First-principles data

orthorhombic Na2ZnSiS2Se2 [Fmm2], under biaxial strain of +2.4% in the (010) plane, other dimensions fixed by WC -> E(ε) − E(0) 8.216 meV/atom, average of the two in-plane principal stresses (tension taken as positive) 2.197 GPa
hexagonal BN [P-6m2], +1.5% [0001] uniaxial strain by rVV10 -> E(ε) − E(0) 0.200 meV/atom, uniaxial tensile stress (negative in compression) 0.504 GPa
lonsdaleite Ge, +3% [0001]/[11-20] shear strain by DFT (PBEsol) -> E(ε) − E(0) 2.437 meV/atom, τ 1.140 GPa
tetragonal PbF4 [I4/mmm], +1% equibiaxial strain in (001) by rev-vdW-DF2 -> E(ε) − E(0) 1.845 meV/atom, average of the two in-plane principal stresses (tension taken as positive) 2.043 GPa
tetragonal LaAgOSe [P4/nmm], +2% [001] uniaxial strain by MACE-MPA-0 (machine-learned potential) -> E(ε) − E(0) 1.423 meV/atom, uniaxial tensile stress (negative in compression) 1.144 GPa
tetragonal GeSi5 [I-4m2], -1.6% [001] uniaxial strain by r2SCAN meta-GGA -> E(ε) − E(0) 2.157 meV/atom, uniaxial tensile stress (negative in compression) -2.054 GPa
rhombohedral Ca4N2ClI [R-3m], +1.2% equibiaxial strain in (11-20) by r²SCAN+D4 -> E(ε) − E(0) 2.365 meV/atom, average of the two in-plane principal stresses (tension taken as positive) 1.498 GPa
antifluorite Mg2C, +1.5% equibiaxial strain in (110) by DFT-LDA -> E(ε) − E(0) 4.161 meV/atom, average of the two in-plane principal stresses (tension taken as positive) 3.368 GPa
tetragonal CoPd3 [P4/mmm], -2% equibiaxial strain in (001) by MEAM (force field) -> E(ε) − E(0) 9.630 meV/atom, average of the two in-plane principal stresses (tension taken as positive) -5.719 GPa
InSnSb [P63mc], -1.2% uniaxial strain along [0001] by r²SCAN+D3(BJ) -> E(ε) − E(0) 0.450 meV/atom, uniaxial tensile stress (negative in compression) -0.485 GPa
rhombohedral Al4P2AsSb [R3m], +3% equibiaxial strain in (0001) by GFN1-xTB (tight binding) -> E(ε) − E(0) 15.99 meV/atom, average of the two in-plane principal stresses (tension taken as positive) 3.647 GPa
ilmenite-type ZnSnO3 [R-3], under biaxial strain of +3% in the (0001) plane, other dimensions fixed by rigid-ion Morse (force field) -> E(ε) − E(0) 23.29 meV/atom, average of the two in-plane principal stresses (tension taken as positive) 10.26 GPa